Calculated properties

crystal & system & functional & remark & dissociation energy at 0 K [eV] \\
\hline
gas-phase dissociation HfCp(NH2)2⁺ → Hf(NH2)2 + Cp⁺ & - & ωB97M-V//ωB97X-D3(BJ) & not checked against measurements; the spin-orbit correction may lower a closed shell slightly too much & 7.08 \\
gas-phase dissociation ZrCl2(OEt)⁻ → ZrCl(OEt) + Cl⁻ & - & ωB97M-V//ωB97X-D3(BJ) & not checked against measurements; a ground state's spin is unsure & 2.78 \\
gas-phase dissociation FNO2⁻ (much stretched) → FNO⁻ (much stretched) + O & - & ωB97M-V//ωB97X-D3(BJ) & not checked against measurements & 3.41 \\
gas-phase dissociation SeH(OMe)⁻ → Se(OMe) + H⁻ & - & ωB97M-V//ωB97X-D3(BJ) & not checked against measurements & 2.70 \\
MoF$_5$ + H⁺ dissociation channel of the isolated, rearranged MoHF$_5$⁺ ion & - & ωB97M-V//ωB97X-D3(BJ) & not checked against measurements & 6.63 \\
gas-phase dissociation AsPhCl2⁺ → AsPhCl⁺ + Cl & - & ωB97M-V//ωB97X-D3(BJ) & not checked against measurements & 1.67 \\
gas-phase dissociation NHMe⁺ (rearranged) → CH3⁺ + NH & parent molecule: methylaminyl radical & ωB97M-V//ωB97X-D3(BJ) & not checked against measurements & 7.15 \\
gas-phase dissociation HfCl3(NHMe)⁻ → HfCl3⁻ + NHMe & - & ωB97M-V//ωB97X-D3(BJ) & not checked against measurements & 3.72 \\
unimolecular decomposition of the free C$_2$HF$_5$ cation to F + CHF$_2$CF$_2$⁺ & parent molecule: pentafluoroethane & ωB97M-V//ωB97X-D3(BJ) & not checked against measurements & 2.30 \\
gas-phase reaction SnH$_2$(CO)⁻ → SnH(CO)⁻ + H & - & ωB97M-V//ωB97X-D3(BJ) & not checked against measurements & 2.17 \\
the gas-phase dissociation dmp⁺ (rearranged) → CH2NMe2 + C2H4⁺ & parent molecule: 3-dimethylaminopropyl radical & ωB97M-V//ωB97X-D3(BJ) & not checked against measurements & 5.89 \\
bond cleavage in gaseous MnCl(CO)5⁻ yielding Mn(CO)5⁻ and a neutral Cl atom & - & ωB97M-V//ωB97X-D3(BJ) & not checked against measurements; far from the other functionals; the double hybrid and the other functionals disagree & 2.35 \\
gas-phase dissociation In(allyl)Me2⁺ → InMe2 + allyl⁺ & - & ωB97M-V//ωB97X-D3(BJ) & not checked against measurements & 3.03 \\
unimolecular decomposition of the free InHF cation to F + InH⁺ & - & ωB97M-V//ωB97X-D3(BJ) & not checked against measurements & 3.95 \\
gas-phase dissociation HfPhCl3⁻ → HfCl3⁻ + Ph & - & ωB97M-V//ωB97X-D3(BJ) & not checked against measurements & 3.50 \\
unimolecular decomposition of the free IrH(CO) cation to H + Ir(CO)⁺ & - & ωB97M-V//ωB97X-D3(BJ) & not checked against measurements; unsure, as CCSD(T) disagrees; includes a large, rough spin-orbit shift & 2.97 \\